Simulation summary

LaPd2In (R-3m), no spin by r2SCAN meta-GGA => bulk modulus 80 GPa
full-Heusler Fe2VGa, no spin by r2SCAN meta-GGA => bulk modulus 247 GPa
KNa2BN2 (I4/mmm, #139) by r2SCAN meta-GGA => bulk modulus 48 GPa
BeNi2O5 (P3m1, #156) by r2SCAN+rVV10 => bulk modulus 96 GPa
NaBiO3 (Pnna, #52) by r2SCAN meta-GGA => bulk modulus 89 GPa
Re2CoNiSi2 (Cmcm) by r2SCAN meta-GGA => bulk modulus 315 GPa
Ag17Te2 (P-1) by r2SCAN+rVV10 => bulk modulus 80 GPa
TmMg3 (R-3m) by GGA-PBE => bulk modulus 41 GPa
SrLu2Se4 (Pnma, #62) by r2SCAN+rVV10 => bulk modulus 62 GPa
Ta5ReOs4 (R-3m, #166), no spin by GGA-PBE => bulk modulus 276 GPa
Mg2BN2H (Imm2, #44) by r2SCAN meta-GGA => bulk modulus 68 GPa
K2AgCuO4 (Immm, #71) by r2SCAN meta-GGA => bulk modulus 36 GPa